{"compound": "Ge3N4", "space_group": "P31c", "system": "neutral H interstitial, 28-atom cell, N-rich", "method": "PET-OMat-S (machine-learned potential)", "ΔEf [eV]": 0.0}
{"compound": "Ga3AlP2As2", "space_group": "R3m", "system": "neutral P vacancy (site 2 of 2), 32-atom cell, from the pure elements", "method": "GGA-PBE", "ΔEf [eV]": 3.0}
{"compound": "scheelite-type zirconium germanate", "system": "neutral germanium monovacancy (VGe), 24-atom cell, chemical potentials of the pure elements", "method": "DFT-LDA", "remark": "doubtful: it includes the strain energy of another functional's geometry", "ΔEf [eV]": 11.5}
{"compound": "titanium niobium aluminum carbide Ti3NbAl2C2", "space_group": "P3m1, no. 156", "system": "neutral titanium monovacancy (VTi) (site 2 of 3), 32-atom cell, chemical potentials of the pure elements", "method": "GGA-PBE", "ΔEf [eV]": 5.6}
{"compound": "ScIn2AlO6", "space_group": "R3", "system": "neutral In vacancy (site 1 of 2), 40-atom cell, from the pure elements", "method": "r²SCAN", "remark": "doubtful: it includes the strain energy of another functional's geometry", "ΔEf [eV]": 8.6}
{"compound": "ordered Ge1.5Si1.5N4", "space_group": "Imm2, no. 44", "system": "neutral nitrogen monovacancy (VN) (site 3 of 4), 28-atom cell, chemical potentials of the pure elements", "method": "PET-OMat-S (machine-learned potential)", "ΔEf [eV]": 2.2}
{"compound": "Ru-Ir compound RuIr", "space_group": "R-3m, no. 166", "system": "neutral ruthenium-on-iridium antisite (RuIr), 32-site supercell, μ_Ru at the Ru-rich limit", "method": "r²SCAN", "remark": "doubtful: it includes the strain energy of another functional's geometry", "ΔEf [eV]": 0.1}
{"compound": "Mg4MnO5", "space_group": "R-3m", "system": "neutral O vacancy (site 2 of 3), 40-atom cell, from the pure elements", "method": "GGA-PBE", "ΔEf [eV]": 5.2}
{"compound": "dicalcium germanide", "space_group": "Fm-3m, no. 225", "system": "neutral germanium monovacancy (VGe), 48-site supercell, μ_Ge at the Ge-rich limit", "method": "r2SCAN+D3(BJ)", "remark": "doubtful: it includes the strain energy of another functional's geometry", "ΔEf [eV]": 3.5}
{"compound": "CuPt-ordered GaP0.5As0.5", "system": "neutral arsenic interstitial (As_i), 28-atom cell, chemical potentials of the pure elements", "method": "GGA-PBEsol", "remark": "doubtful: it includes the strain energy of another functional's geometry", "ΔEf [eV]": 3.0}
{"compound": "C1 In2 S1", "space_group": "P3m1, no. 156", "system": "neutral sulfur-on-indium antisite (SIn) (4-fold site), 36-atom cell, chemical potentials of the pure elements", "method": "PBE+D3(BJ)", "remark": "doubtful: it includes the strain energy of another functional's geometry", "ΔEf [eV]": 0.7}
{"compound": "As5 Ga1 In5 P1", "space_group": "P3m1, no. 156", "system": "neutral arsenic monovacancy (VAs) (site 3 of 5), 36-atom cell, chemical potentials of the pure elements", "method": "PET-OMat-S (machine-learned potential)", "ΔEf [eV]": 2.0}
{"compound": "scandium aluminum nitride Sc2AlN3", "space_group": "Immm, no. 71", "system": "neutral lithium in an interstitial position (Li_i), 30-atom cell, chemical potentials of the pure elements", "method": "MS2", "remark": "doubtful: it includes the strain energy of another functional's geometry", "ΔEf [eV]": 2.5}
{"compound": "chromic oxide", "space_group": "R-3c, no. 167", "system": "neutral chromium monovacancy (VCr), 40-site supercell, μ_O at the O-rich limit", "method": "GGA-PBEsol", "ΔEf [eV]": -1.5}
{"compound": "vanadium cobalt silicide VCoSi", "space_group": "I-4m2, no. 119", "system": "neutral vanadium-on-cobalt antisite, biaxially strained by -1% in the (001) plane (ordered-cell indices), supercell of 24 atoms, chemical potentials of the pure elements", "method": "GGA-PBEsol", "ΔEf [eV]": 4.5}
{"compound": "HfTi3CN", "space_group": "Amm2", "system": "neutral Hf vacancy, 24-atom cell, from the pure elements", "method": "PET-OMAD-S (machine-learned potential)", "ΔEf [eV]": 4.3}